MgPbSnSe3 [P3m1, trigonal] / HISS / calculated band gap 0.66 eV
BaPt2As2 [I4/mmm], P substituting for As, 1 in 10 / GGA-PBEsol / density of states within about 0.4 eV of the Fermi energy 0.471 states/eV per atom
Cu5AgO2 [Cm, monoclinic] / HSEsol (remark: doubtful: it includes the strain energy of another functional's geometry) / alloy formation enthalpy from the P-31m parent compounds Ag3O and Cu3O 40.51 meV/atom
Nb2CoSi2 [C2/m] / PET-OMat-S (machine-learned potential) / formation enthalpy -0.67 eV per atom
TiTa2NbMo4 [R-3m, rhombohedral] / r²SCAN / lattice parameter along the a axis 4.533 Å / lattice parameter c 22.14 Å / crystal density 11.21 g/cm3 / average distance from each atom to its closest neighbor 2.755 Å / shortest nearest-neighbor distance 2.740 Å
IrPd8 [I4/mmm] / SevenNet-0 (machine-learned potential) / incompressibility 171 GPa
YAuAgIn [F-43m], (110) surface, 7.3 Å film / r2SCAN+rVV10 / density of states within about 0.2 eV of the Fermi energy 0.599 states/eV per atom
Hf3AuN [Pm-3m, cubic], neutral Au vacancy (V_Au), 40-atom cell / HSE / density of states within about 0.4 eV of the Fermi energy 0.372 states/eV per atom
Zr2PdAl3 [R-3m], Nb substituting for Zr, 1 in 8 / LDA / density of states within about 0.4 eV of the Fermi energy 0.841 states/eV per atom
BaRh2Zn [R3m, rhombohedral], neutral H at an interstitial site (H_i), 32-atom cell, from the pure elements / GGA-PBEsol / formation energy E_f -0.56 eV
Ca4Sn3GeN8 [R-3m, rhombohedral], substitutional Bi impurity at the Sn site (Bi_Sn), 1 in 6 / HSE (remark: doubtful: it includes the strain energy of another functional's geometry) / ΔE_sub 3.16 eV
CaHfIr [P4/nmm, tetragonal] / PET-OMat-S (machine-learned potential) / lowest optical phonon frequency at Γ (imaginary shown as negative) 81.46 1/cm
ZrCu2Ga (110) surface [Fm-3m, cubic], 4.3 Å film / HISS / calculated band gap 0.00 eV
ZnGeO3 [Pnma], Ti substituting for Ge, 1 in 8 / r2SCAN+D3(BJ)-ATM / calculated maximum bandgap in the neighbourhood of the Fermi energy 3.149 eV / calculated HOMO-LUMO gap 3.149 eV
Mg5Ga4Al4 [I4/m], (110) surface, 7.7 Å film / LDA / work function Φ 3.99 eV
NiCu2Zn3 (10-10) surface [P-3m1, trigonal], 10.6 Å film / GGA-PBEsol / work function Φ 4.50 eV
ZrTiTa2Si8 [Amm2, orthorhombic], neutral antisite Ti on the Si sublattice (Ti_Si) (next to 4 Si, 2 Ta and 2 Ti), 36-atom cell, from the pure elements / HSE (remark: doubtful: it includes the strain energy of another functional's geometry) / formation energy E_f 0.35 eV
CaBi2O6 [P-31m, trigonal], neutral Bi vacancy (V_Bi), 27-atom cell, from the pure elements / MS-B86bl (remark: doubtful: it includes the strain energy of another functional's geometry) / formation energy E_f 6.16 eV
In2GaP2Sb (100) surface [I-4m2, tetragonal], 10.5 Å film / r2SCAN+rVV10 / electron affinity χ 4.13 eV
ScCo2 (10-10) surface [P63/mmc, hexagonal], 12.4 Å film / SevenNet-l3i5 (machine-learned potential) / surface formation energy 1.57 J/m^2
AlInN2 [Cmmm] / PET-MAD-S 1.6 (machine-learned potential) / incompressibility 164 GPa
Nb2V3W3 [Cmmm] / HSE / cell volume per atom 15.3 Å³/atom
fluorite-type CoSi2, substitutional Cd impurity at the Si site (Cd_Si), 25% Cd / GGA-PBEsol / density of states within about 0.4 eV of the Fermi energy 0.587 states/eV per atom
Si8CGe7 [Pmm2, orthorhombic], neutral Si vacancy (V_Si) (site 2 of 6), 32-atom cell / GFN1-xTB (tight binding) / calculated HOMO-LUMO gap 0.000 eV
PtNi4 [I4/m], neutral Pt vacancy, 30-atom cell, Ni-rich / GGA-PBEsol / formation energy E_f 1.93 eV
AgP2F12 [P-1], sheet, 2 layers / HSE06+D3(BJ) / density of states within about 0.2 eV of the Fermi energy 0.303 states/eV per atom
ordered WS1.5Te0.5 [C2/m, monoclinic] / PET-MAD-S 1.6+D3(BJ) (machine-learned potential) / formation enthalpy -0.76 eV per atom
CoAlF6 [R-3], (10-10) surface, 4.3 Å film / LDA / magnetic moment 0.42 μB per atom
La2AuIn8 [P4/mmm, tetragonal], substitutional Pd impurity at the Au site (Pd_Au), 1 in 4 / OFR2 (remark: doubtful: it includes the strain energy of another functional's geometry) / ΔE_sub -0.82 eV
MgBe2P2 [P-3m1, trigonal] / r²SCAN / calculated lowest direct bandgap 3.122 eV
MgZn3S2Te2 [P3m1, trigonal], neutral Mg vacancy (V_Mg) (next to 1 S and 3 Te), 48-atom cell / r²SCAN (remark: doubtful) / total magnetic moment per cell 0.221 μB / maximum spin magnetic moment on a single atom 0.043 μB
B2 ScIr [Pm-3m], (110) surface, 11.3 Å film / HSE (remark: doubtful: it includes the strain energy of another functional's geometry) / surface formation energy 2.14 J/m^2